First-principles data

When an O vacancy with an extra NH near the interface between amorphous InGaZnO4 and its amorphous SiO2 overlayer (structural model 2) (1.3 angstroms inside the InGaZnO4 (amorphous) from interface 2) is calculated with HISS (remark: one site in one model; the passivant doesn't stay bonded at the defect; includes a wider rearrangement of the stack; an unsure charge correction; the same calculation in HSE06 missed its lab check), the thermodynamic charge-state transition energy (+4/+3) measured from the valence band top of amorphous InGaZnO4 is 1.67 eV.
When an O vacancy near the interface of amorphous Al2O3 on amorphous InGaZnO4 (2.0 Å into the amorphous Al2O3 from interface 1, at a site bonded to 2 Al + 1 In) is calculated with HSE06 (remark: one site in one model; one charge is only metastable; a lower structure may be missing; this method missed its lab check), the thermodynamic charge-state transition energy (+2/+1) measured from the valence band top of amorphous InGaZnO4 is 3.46 eV, the E_CBM(a-InGaZnO4) − ε(+2/+1) is -0.84 eV, the thermodynamic charge-state transition energy (+2/+1) measured from the valence band top of amorphous Al2O3 is 3.15 eV, the E_CBM(a-Al2O3) − ε(+2/+1) is 2.29 eV, the thermodynamic charge-state transition energy (+2/0) measured from the valence band top of amorphous InGaZnO4 is 2.92 eV and the E_CBM(a-InGaZnO4) − ε(+2/0) is -0.29 eV.
We ran HSE06 on oxygen interstitial near the heterointerface of an amorphous HfO2 film on amorphous InGaZnO4 (1.8 Å into the amorphous HfO2 from interface 1, bonded to 3 Hf at charge +2, bonded to 1 Ga + 2 Hf + 1 In at charge -2) (remark: one site in one model; one charge is only metastable; the defect moves or rebonds away from this site; this method missed its lab check) and found that its thermodynamic charge-state transition energy (0/-1) measured from the valence band top of amorphous InGaZnO4 is 2.95 eV, its E_CBM(a-InGaZnO4) − ε(0/-1) is -0.33 eV, its thermodynamic charge-state transition energy (0/-1) measured from the valence band top of amorphous HfO2 is 2.64 eV and its E_CBM(a-HfO2) − ε(0/-1) is 2.91 eV.